Calculated properties

Ga$_2$O$_3$ [R$\bar{3}$c] (α-Al2O3 structure type, tensile axis ∥ [10$\bar{1}$0], other σ$_{ij}$ = 0) was studied in r2SCAN meta-GGA, where its lowest phonon frequency at 8.8% tensile strain (small-supercell wavevectors, translational modes excluded, negative if imaginary) equals 3.05 THz. Within r2SCAN meta-GGA, ScN [Fm-3m] (in shear on (001) along [110], other stresses relaxed) is found to have a frequency of the softest non-translational phonon mode in a small supercell under 14% shear strain (negative values denote imaginary modes) of 4.99 THz and a frequency of the softest non-translational phonon mode in a small supercell under 17.5% shear strain (negative values denote imaginary modes) of 3.00 THz. Within DFT (PBEsol), Co [Fm$\bar{3}$m] (fully relaxed (111)[11$\bar{2}$] shear deformation) is found to have a frequency of the softest non-translational phonon mode in a small supercell under 7% shear strain (negative values denote imaginary modes) of 2.03 THz. Within r2SCAN meta-GGA, BP [F$\bar{4}$3m] (fully relaxed (111)[11$\bar{2}$] shear deformation) is found to have a frequency of the softest non-translational phonon mode in a small supercell under 38.5% shear strain (negative values denote imaginary modes) of 5.99 THz. Within r2SCAN meta-GGA, TaC [Fm$\bar{3}$m] (fully relaxed (111)[11$\bar{2}$] shear deformation) (remark: past the first instability in r2SCAN) is found to have a frequency of the softest non-translational phonon mode in a small supercell under 14% shear strain (negative values denote imaginary modes) of -1.34 THz, a frequency of the softest non-translational phonon mode in a small supercell under 17.5% shear strain (negative values denote imaginary modes) of -2.21 THz, a frequency of the softest non-translational phonon mode in a small supercell under 28% shear strain (negative values denote imaginary modes) of -5.68 THz and a frequency of the softest non-translational phonon mode in a small supercell under 42% shear strain (negative values denote imaginary modes) of -13.97 THz. Within r2SCAN+rVV10, Sb2Te3 [R-3m] (tetradymite structure, in tension along [2-1-10], other stresses relaxed) is found to have a lowest phonon frequency at 5% tensile strain (small-supercell wavevectors, translational modes excluded, negative if imaginary) of 0.36 THz.